At the r2SCAN + defect scattering theory level, interstitial Ti next to a vacancy of Ni in Ni2Al3 (P-3m1) (in a hole beside the vacant site) (remark: not checked against measurements) shows an orientationally averaged specific residual resistivity (dilute limit) of 37.0 μΩ cm per at.%, an a-axis residual resistivity per atomic percent in the dilute limit of 29.3 μΩ cm per at.% and an out-of-plane (c-axis) residual resistivity per at.%, dilute limit of 52.4 μΩ cm per at.%.
At the RPBE on r2SCAN geometries level, Pt at an Ti site in a-TiB₂ (average over sites) (remark: not checked against measurements; a learned potential made the glass) shows a substitution energy with bulk Pt and bulk Ti as reference states of 1.50 eV.
According to ωB97X-D3(BJ), the gas-phase abstraction pathway from MoO₂F₂ + SiCl₃ to MoO₂F + SiCl₃F has a reaction entropy ΔS_r (298 K, 1 bar) of 5.9 J/(mol K) and a ΣZPE(products) − ΣZPE(reactants) of 0.6 kJ mol⁻¹.
According to RPBE on rescaled r2SCAN geometries, a free-standing 2 nm thick (101) film of Al3Zr (I4/mmm) (D023 structure, 41 atomic layers, both faces Al-terminated and cut 0.49 Å above the next Al layer) has a g(E_F), electronic density of states per atom at the Fermi level of 0.472 states/(eV atom).
At the r2SCAN+rVV10 level, one H2O molecule in amorphous phase of CaMgSi₂O₆ (at one cell's bottleneck, in a ring of 3 Ca, 1 Mg, 2 Si and 6 O atoms, centred 1.14 Å from the nearest atom of the undisturbed glass, closest contact H to O 1.37 Å) (remark: not checked against measurements; a learned potential made the glass; bonds of the glass change; for the intact gas, which may also react with the glass; a lower path may be missing) shows an E_TS − E_gas for permeation (TS: highest point of the easiest path through the glass, gas: free-gas reference state) of 1.32 eV, an activation energy for diffusion, from the most stable site to the top of the easiest path through the glass of 2.40 eV and a zero-point energy correction to the permeation barrier of 0.10 eV.
At the TASK on r2SCAN geometries level, Be-substituted InSb (F-43m, 6.25% Be occupancy on the In site, 9.0×10²⁰ cm⁻³) (periodic dopant array, charge state q = 0, cell fixed to the undoped r2SCAN+rVV10 lattice, no SOC) (remark: the same calculation in HSE06 missed its lab check) shows a theoretical change in E_g with doping (host-like valence edge to host-like conduction edge) of 0.064 eV.
At the HSE06//r2SCAN+rVV10 level, 4H-SiC(000-1), with one H on each top C atom, after adsorbing 8.1 H per nm² (0.98 nm² cell) (remark: a rebuilt layer, which a real surface needn't reach; on the hexagonally stacked one of this polytype's two terraces; r2SCAN+rVV10 missed its lab check on level shifts) shows an E_vac(modified) − E_vac(unmodified), each relative to the potential deep in the slab of 0.60 eV.
According to harmonic transition-state theory on rev-vdW-DF2, the reaction Ru(CH3)Cp(CO)2* → Ru(CH3)Cp(CO)* + CO* on Ru(0001) precovered with 7.5 CO per nm² (1.59 nm² cell) (remark: this method missed its lab check on clean surfaces' barriers; may be too fast, as any rise to the separated fragments isn't counted) has a decadic logarithm of the forward rate coefficient in s⁻¹ at 200 °C of 9.0, a decadic logarithm of the forward rate coefficient in s⁻¹ at 300 °C of 9.8, a decadic logarithm of the forward rate coefficient in s⁻¹ at 400 °C of 10.2 and a log10 of the reactive sticking coefficient at 300 °C, neglecting site blocking by the layer of 0.0.
At the r2SCAN+rVV10 level, the band of the O-H stretch of hydrogen-bonded OH bonded to Si (the higher in wavenumber of 2 such; one mode per cell) at the reacting site before the step In-O-H* + HfCl4 → In-O-HfCl3* + HCl (earlier: InMe3 binds at O-H and loses Me as CH4, then H2O replaces the grafted group's Me with OH, releasing CH4 (twice)) on α-cristobalite SiO₂(101) surface with 4.9 single silanol groups per nm² (simulation cell of 1.6 nm²) (remark: not checked against measurements) shows an integrated IR absorption intensity per cell, polarised along the surface normal of 300 km/mol.
At the G0W0@ωB97X-D3(BJ)//ωB97X-D3(BJ) level, gaseous P(vinyl)2 (name: divinylphosphorus) (remark: not checked against measurements) shows a negative of the energy of occupied level 1 relative to vacuum, counted from the highest, degenerate levels grouped of 7.6 eV, a negative of the energy of occupied level 2 relative to vacuum, counted from the highest, degenerate levels grouped of 9.9 eV, a negative of the energy of occupied level 3 relative to vacuum, counted from the highest, degenerate levels grouped of 10.1 eV, a negative of the energy of occupied level 4 relative to vacuum, counted from the highest, degenerate levels grouped of 10.2 eV, a negative of the energy of occupied level 5 relative to vacuum, counted from the highest, degenerate levels grouped of 10.7 eV and a negative of the energy of occupied level 6 relative to vacuum, counted from the highest, degenerate levels grouped of 11.2 eV.
According to harmonic transition-state theory on rev-vdW-DF2, scission of surface-bound CCHCHCHC into surface-bound CHCHC and CHC on Ir(100) (remark: this method missed its lab check on barriers) has a decadic logarithm of the forward rate coefficient in s⁻¹ at 200 °C of 1.4, a decadic logarithm of the forward rate coefficient in s⁻¹ at 300 °C of 3.5, a decadic logarithm of the forward rate coefficient in s⁻¹ at 400 °C of 4.9 and a log10(k_rev/s⁻¹) at 300 °C, per site at unit coverages of 2.1.
According to HSE06, the carbon–carbon complex (C_S–C_S) in 2H-tungsten disulphide (P6₃/mmc) (2H polytype, at the measured lattice, charge 0, D3h symmetry, local vibrational mode: the highest of 5, shared by the defect's C and C, 2-fold degenerate) has a harmonic wavenumber ν̃ of 731 1/cm.
At the r²SCAN level, an O atom (bonded to 1 In and 2 Ga; 3.04 Å from the defect) at an O vacancy (charge 0; the missing O was bonded to 1 In and 2 Ga; nearest metals Ga at 1.4 Å, In at 1.7 Å, Ga at 2.6 Å, Ga at 3.5 Å and Ga at 3.5 Å) in amorphous InGaO_x (In/Ga = 1/5) (remark: not checked against measurements; a learned potential made the glass; includes a lasting rearrangement of the glass; with the core hole its sign may differ) shows an initial-state O 1s core-level binding energy shift relative to the O average in the defect-free film of -0.34 eV and an initial-state O 1s core-level binding energy shift relative to the same atom in the defect-free structure of -0.25 eV.
According to optB88-vdW//rev-vdW-DF2, the reaction Ru(Me-amd)2* → Ru(CH3NC(CH3)NCH2)(Me-amd)* + H* on Al/Ru-terminated RuAl(110) (Me-amd: N,N'-dimethylacetamidinate) (remark: this method puts whole depositions too far uphill) has a reaction energy with each species adsorbed separately of -0.20 eV.
At the HSE06-D3//r2SCAN+rVV10 level, Pt(MeCp)Me3 adsorbed on amorphous HfO2 with 6.7 F per nm² (associative (non-dissociative) adsorption at 0.84 nm⁻²) (remark: not checked against measurements; one small patch, and a learned potential made the glass; the surface is metastable, as it has a lower form) shows an energy of adsorption, negative when adsorption is favorable of -1.36 eV.
At the transition-state theory with Eckart tunneling on ωB97M-V//ωB97X-D3(BJ) level, the gas-phase abstraction Rh(MeCp)(chd) + OH → Rh(cyclo[CH2CHCHCHCHCH])(MeCp) + H2O (chd: 1,3-cyclohexadiene) (remark: not checked against measurements; in ωB97M-V at 300 °C it's limited by collisions, so only an upper bound; part of the path wasn't followed, so the barrier may be higher; overstated, as the saddle lies below the reactants) shows a log10 k_HPL at 100 °C (k in cm³/molecule/s) of -9.3, a log10 k_HPL at 200 °C (k in cm³/molecule/s) of -9.2, a log10 k_HPL at 300 °C (k in cm³/molecule/s) of -9.2 and a log10 k_HPL at 400 °C (k in cm³/molecule/s) of -9.3.
At the r2SCAN on HSE06 geometries level, a mercury-for-aluminum substitution in wurtzite aluminum nitride (charge 0, spin 1/2, about C3v symmetry, nucleus: Al with 4 N at 1.89 to 1.90 Å, 2.78 Å from the atom with the most spin) shows a ²⁷Al C_Q of 1.60 MHz and a Voronoi spin population of the atom of -0.002 electrons.
At the HSE06 level, a Si vacancy near the interface of Si2N2O on Si(001) (5.0 Å into the Si from interface 2, at a site bonded to 4 Si, Fermi level at the VBM of Si, against Si) (remark: one site in one model; not checked against measurements) shows a defect formation energy in charge state 0 of 3.26 eV.
At the r²SCAN level, ZB ZnO containing yttrium dopants on 4.17% of cation sites and compensating cation vacancies at a site fraction of 2.08% (unstressed, disorder represented by a single Zn₄₅Y₂O₄₈ quasirandom cell) (remark: not checked against measurements) shows a relative energy with respect to the wurtzite phase of 22.3 meV per formula unit.
According to CCSD(T)//ωB97X-D3(BJ), the gas-phase dissociative ionization e⁻ + SiMe2(NHtBu) → SiMe(NHtBu)⁺ + CH3 + 2 e⁻ (remark: not checked against measurements) has a thermochemical threshold E_th(0 K) of 9.52 eV.
According to HSE06 on r2SCAN geometries, a Zn atom (bonded to 4 O; 2.05 Å from the defect) at an O vacancy (charge +2; the missing O was bonded to 1 In, 1 Ga and 1 Zn; nearest metals Ga at 1.8 Å, Zn at 2.1 Å, In at 2.4 Å, Zn at 3.3 Å and In at 3.4 Å) in amorphous In-Ga-Zn oxide (In:Ga:Zn = 5:1:3) (remark: such values missed their lab check; a learned potential made the glass) has a ⁶⁷Zn C_Q of 45.4 MHz.
According to one-shot HSE06 on r2SCAN+rVV10 orbitals and geometries, a free-standing (110) film of 8 cation layers cut from cubic (fluorite, Fm-3m) CeO2 (at +2% biaxial strain, bare) (remark: not checked against measurements) has a surface formation energy (mean of both faces, relative to the equally strained crystal) of 1.16 J m⁻², an energy relative to the bulk cubic (fluorite, Fm-3m) phase without strain of 440.6 meV per cation and an energy of the equally strained crystal that it was cut from relative to the bulk cubic (fluorite, Fm-3m) phase without strain of 47.1 meV per cation.
According to LAK on r2SCAN geometries, an In atom (neighbours O at 2.10, 2.13, 2.16, 2.17 and 2.47 Å; nearest metal Ga at 2.96 Å; 2.15 Å from the defect) with the most spin in its sphere at an O vacancy with one H 2.9 Å away (charge 0; as H on metal; the missing O was bonded to 3 In and 1 Ga; the metals nearest to the vacant site are In at 1.8 Å, In at 2.2 Å, Ga at 2.2 Å, In at 3.4 Å and In at 3.6 Å) in InGaZnO₄ (amorphous) (remark: a learned potential made the glass; it may ionize in a larger cell; this form is never the stable one in HSE06) has a s-channel spin population in the atom's projector augmented-wave sphere of 0.064 electrons, a p-projected spin density integrated over the atomic PAW sphere of 0.049 electrons and a d spin density integrated over the atom's PAW sphere of 0.011 electrons.
According to HSE06 on r2SCAN geometries, an In atom (bonded to 6 O; 2.89 Å from the defect) at interstitial H (charge -1; as H on metal; nearest metals In at 1.8 Å, In at 2.0 Å, In at 2.9 Å, In at 3.1 Å and In at 3.1 Å) in In₂O₃ (amorphous) (remark: such values missed their lab check, which had only other elements; a learned potential made the glass; usually not the lowest form at this charge; includes a lasting rearrangement of the glass; the sign means little, as η is near 1) has a QCC C_Q for In-115 of 134 MHz.